DFT-PBEsol run on tetragonal FGdSe [No. 129] finished: K0 = 98 GPa